DFT results

DFT-r2SCAN gives Al2O6W (space group P-31m, trigonal) a ρ_calc of 6.62 g cm⁻³, a ΔE vs. competing phases of 35 meV atom⁻¹ and an E_coh of 6.41 eV atom⁻¹. r2SCAN+rVV10 predicts that In2S3 (space group P3m1, trigonal) (ISPIN = 1) has a ρ_calc of 4.46 g cm⁻³ and an E_coh of 3.64 eV atom⁻¹. Experiment gives In2S3 (I41/amd) a density of 4.63 g/cm³ and a cohesive energy of 3.45 eV per atom (heats of formation).